Simulation summary

Task: estimate the r²SCAN result for Ti6PtZn [Pm-3].
Answer: net magnetization 0.00 Bohr magnetons per atom

Q: What does r²SCAN give for GeHfPd [#189]?
A: The average interband dielectric loss factor ε″ over the 800–2500 nm band is 32.